First-principles data

In3PAsN [Imm2, #44]
functional: DFT-PBEsol
enthalpy of formation: 0.01 eV per atom